First-principles data

## SiO2 film on Si3N4, mean line of the regular N atoms inside the amorphous Si3N4 in a stack
PBEsol on HSE06 geometries results
remark: one small model of the interface
std. dev. over atoms of the initial-state N 1s BE shift: 0.38 eV

## a shorted capacitor of polar (Pca21) Hf0.5Zr0.5O2 (001) between W(110) electrodes, 8 cation planes thick, ordered alloy, bcc W strained to fit the film, abrupt single-domain model, polarization counted from cubic fluorite, with W in place of all the outermost cations and 1 O added for each outermost cation at its top interface, polarized toward the top interface
LDA on r2SCAN+rVV10 geometries results
remark: the same calculation in HSE06 missed its lab check
Φ_n (P pointing away from the interface): 1.28 eV
Schottky barrier for electrons Φ_Bn (P toward the contact): 1.11 eV
Schottky barrier for holes Φ_Bp (P away from the contact): 2.72 eV
Φ_p (P pointing toward the interface): 2.88 eV

## amorphous SiO2 dried to 1.4 free OH per nm², with strained Si atoms exposed, B2H6 adsorbed, 1.45 nm² cell
ωB97M-V//r2SCAN+rVV10 results
remark: not checked against measurements; one patch of a glass that a learned potential made; the slab has a lower form
molecular adsorption energy (negative if bound): -0.41 eV

## Br-atom loss on electron ionization of gaseous AlHBr (products: AlH⁺ + Br + 2 e⁻)
B2GP-PLYP-D3(BJ)//ωB97X-D3(BJ) results
remark: not checked against measurements
E_th (thermochemical, 0 K): 11.11 eV

## shorted MIM capacitor with a wurtzite AlN(0001) dielectric and Pt(111) electrodes, 12 cation planes thick, fcc Pt strained to fit the film, abrupt single-domain model
LDA on r2SCAN+rVV10 geometries results
remark: the same calculation in HSE06 missed its lab check; an electrode reconstructed
Φ_n (P pointing away from the interface): 3.09 eV
Schottky barrier for electrons Φ_Bn (P toward the contact): 2.99 eV
Schottky barrier for holes Φ_Bp (P away from the contact): 1.23 eV
Φ_p (P pointing toward the interface): 1.33 eV

## Sn_Ga near the a-HfO2/a-InGa3Zn2O8 interface, 1.4 Å into the amorphous InGa3Zn2O8 from interface 1
TASK results
remark: one site in one model; shallow levels aren't counted; includes a wider rearrangement of the stack
charge state stable throughout the band gap of amorphous InGa3Zn2O8: 1 e

## reaction Al(Me-amd)(CH3)* → Al(Me-amd)* + CH3* on Ni(111), Me-amd: N,N'-dimethylacetamidinate
RPBE//rev-vdW-DF2 results
remark: this method puts whole depositions too far uphill
reaction energy for separately adsorbed reactants and products: -0.75 eV

## solid Zr(C7H13N2)2(NEt2)2 (C7H13N2 has SMILES CN=C(C)C=C(C)[N-]C), molecular crystal, space group P21/c, 4 formula units per primitive cell
r2SCAN+rVV10//rev-vdW-DF2 results
remark: the same calculation in rev-vdW-DF2 missed its lab check on differences between like compounds
static-lattice sublimation energy: 154.1 kJ/mol
subl. enthalpy (298 K, ΔE_static − 2RT approximation): 149.2 kJ/mol

## zinc blende AsGa, La on the Ga site, neutral, La relaxed off the site, 1e20 defects/cm³
r2SCAN + T-matrix and Boltzmann transport results
remark: this method missed its lab check; rough, as an atom is too loosely held to be harmonic
mean defect scattering rate of 0.5 THz phonons: 0.19 ns⁻¹
mean defect scattering rate of 1 THz phonons: 120 ns⁻¹
mean defect scattering rate of 1.5 THz phonons: 130 ns⁻¹
mean defect scattering rate of 2 THz phonons: 95 ns⁻¹
mean defect scattering rate of 3 THz phonons: 73 ns⁻¹
mean defect scattering rate of 4 THz phonons: 85 ns⁻¹

## interstitial H in amorphous In-Ga-Zn oxide (In:Ga:Zn = 3:1:1), mean over 4 sites with 1 In + 1 Ga around the site, Fermi level at the conduction band minimum, against ½H2
HSE06 results
remark: a learned potential made the glass; not checked against measurements
defect formation energy for q = -1, with only the hydride counted at q = -1: 1.42 eV

## Rh interstitial in a-HfSiO4, charge +1, mean over cells' lowest sites
r2SCAN results
remark: this method missed its lab check; a learned potential made the glass
minimum interatomic distance to Rh: 2.26 Å

## O vacancy near the interface of SiO2 deposited on the polar faces of GaN, 4.1 Å into the amorphous SiO2 from interface 2, the N face, (000-1), of GaN against SiO2, at a site bonded to 2 Si
HSE06 results
remark: one site in one model; this method missed its lab check
Fermi level position above the GaN VBM where the stable charge state changes between +2 and 0: 0.95 eV
distance below the GaN CBM of the Fermi level at which charge states +2 and 0 have equal formation energy: 2.26 eV
+2/0 CTL referenced to the VBM of amorphous SiO2: 1.98 eV
energy from the +2/0 transition level up to the amorphous SiO2 CBM: 5.49 eV

## an adlayer of atomic Zr on Si-terminated ZrSi2(021) (axes c < a < b), 0.92 nm² cell
RPBE//rev-vdW-DF2 results
remark: not checked against measurements; at best metastable in rev-vdW-DF2; lies above a mixture of thinner and denser layers in rev-vdW-DF2
adlayer formation energy per adsorbate at 2.2/nm², with bulk Zr as the reference state: -0.24 eV

## asymmetric high-angle Σ27 GB in fcc Cu (35.4°) with (1 -4 1) and (-11 -4 5) terminating planes and interstitial C, site ranked 10 of 65 from the most stable by a learned potential, 1.23 solute atoms per nm²
LAK + Landauer transport results
remark: the same calculation in r2SCAN missed its lab check on pure metals' clean boundaries
solute-induced increase in specific grain boundary resistance: 0.15 fΩ m²
resistance-area product: 0.321 fΩ m²
⟨R⟩, average electron reflection probability: 26.6 %
conductance per area from the Landauer formula: 0.8286 ×10¹⁵ S/m²

## otherwise clean Ge(001)-2×1, reaction In(CH3)2* → InCH3* + CH3* (decomposition of an adsorbed fragment; the group's CH3 moves to a surface Ge atom that is bonded to its site, and its In atom bonds to a surface Ge atom that is two bonds from its site) at neighbouring atoms of two dimers in one row (Ge-In(CH3)2 and Ge-CH3), 2.56 nm² cell
transition-state theory on RPBE//r2SCAN+rVV10 results
remark: r2SCAN+rVV10 missed its lab check on barriers; a lower path may exist; the surface rearranged as it relaxed
log10 of k in 1/s for the activated step at a temperature of 300 °C: 5.7
log10 of k in 1/s for the activated step at a temperature of 400 °C: 6.7
log10 of k in 1/s for the activated step at a temperature of 500 °C: 7.4

## otherwise hydrogen-covered silicon (001)-(2×1) surface with SB steps in the rebonded configuration, reaction AsH2C(CH3)3(g) → AsHC(CH3)3* + H* (dissociative adsorption) at the two atoms of the upper terrace's last dimer (bare Si and bare Si), 4.73 nm² cell
transition-state theory on HSE06-D3(BJ)//r2SCAN+rVV10 with a ωB97M-V cluster correction results
remark: r2SCAN+rVV10 missed its lab check on barriers
base-10 logarithm of the rate constant (s⁻¹) at 400 °C, with the adsorbed state as the initial state: 7.5
base-10 logarithm of the rate constant (s⁻¹) at 600 °C, with the adsorbed state as the initial state: 8.8
base-10 logarithm of the rate constant (s⁻¹) at 800 °C, with the adsorbed state as the initial state: 9.6
base-10 logarithm of the rate constant (s⁻¹) at 1000 °C, with the adsorbed state as the initial state: 10.1

## bare monoclinic HfO2(-111), Si atom (in C3H9Si; bonded to 3 C, and to O of the surface) of the adsorbed product of the step SiMe3(NMe2) → SiMe3* + NMe2*, coverage 0.76 per nm²
r2SCAN on r2SCAN+rVV10 geometries results
remark: the product may have lower forms
net Bader charge of the silicon atom in the ground state: 2.90 e
Bader charge of Si with the core hole (hole charge included): 2.23 e
change in adsorbate Bader electron population from the ground state to the core-hole state (overestimates electron transfer): 0.25

## amorphous InGaZnO_x (In/Ga/Zn molar ratio 3/1/2), O atom (bonded to 4 In; 3.11 Å from the defect) at an O vacancy holding one H (charge +1; as H on metal; the missing O was bonded to 3 In and 1 Zn; nearest metals Zn at 2.0 Å, In at 2.2 Å, In at 2.5 Å, In at 2.5 Å and In at 3.6 Å)
LAK on r2SCAN geometries results
remark: such values missed their lab check; a learned potential made the glass
¹⁷O quadrupole coupling constant (C_Q): 2.05 MHz

## InGaZnO4 with an amorphous structure, O atom (bonded to 1 In and 2 Ga; 3.06 Å from the defect) at an O vacancy (charge +2; the missing O was bonded to 3 In and 1 Zn; nearest metals In at 2.1 Å, Zn at 2.2 Å, In at 2.4 Å, In at 2.9 Å and Ga at 3.0 Å)
LAK on r2SCAN geometries results
remark: such values missed their lab check; a learned potential made the glass
¹⁷O quadrupole coupling constant (C_Q): 5.28 MHz

## Ca + Te system (two neutral atoms in free space), lowest electronic state found, head-on collision, by centre-of-mass energy
scalar-relativistic MP2 results
remark: not checked against measurements
r_min at 1000 eV: 0.607 Å
r_min at 3000 eV: 0.415 Å

## monoclinic AlAu (P21/m), 0.2 at.% excess Au, cell with β = 92°
RPBE + dilute-defect thermodynamics results
remark: the same calculation in r2SCAN missed its lab check on diffusion in compounds; a lower path may exist
effective activation energy at 300 °C of diffusion by the Au vacancy, formation plus migration (across (100)): 2.29 eV
effective activation energy at 300 °C of diffusion by the Al antisite-vacancy pair, formation plus migration (across (100)): 3.97 eV
effective activation energy at 300 °C of diffusion by the Au antisite-vacancy pair, formation plus migration (across (100)): 0.83 eV
effective activation energy at 300 °C of diffusion by the divacancy, formation plus migration (across (100)): 1.95 eV
effective activation energy at 300 °C of diffusion by the Al interstitial, formation plus migration (across (100)): 2.69 eV

## the gas-phase reaction TeMe(SH) → TeMe + SH
r2SCAN-D4//PBE0-D3(BJ) results
remark: not checked against measurements; spin-orbit coupling is treated only roughly
BDE_298: 216.4 kJ/mol

## the gas-phase reaction AlCp → Al + Cp
ωB97M-V//PBE0-D3(BJ) results
remark: not checked against measurements
ΔH_r(T = 298 K): 403.8 kJ/mol

## wet chemical oxidation of the Si-Si bond of SiH2(OH)-SiH2SiH3 (Si cluster model) with aqueous H2O2, 3 further explicit waters, etchant at 1 mol/L, multistep oxidation
ωB97M-V/SMD//B3LYP-D4 results
remark: this method missed its lab check
gas-phase electronic term ΔE‡_gas of the Gibbs energy of activation at 25 °C: -7.2 kJ/mol
continuum solvation contribution to the Gibbs energy of activation at 25 °C: 53.2 kJ/mol
ZPE contribution to ΔG‡ at 25 °C: 3.8 kJ/mol
ΔH‡_thermal (25 °C, excl. ZPE): -4.6 kJ/mol
contribution of the entropy of activation to ΔG‡ at 25 °C (−TΔS‡): 62.0 kJ/mol